Zr4N2SbS (#187) / PBEsol (remark: without LO-TO splitting) / highest optical phonon frequency at Γ: 518 cm⁻¹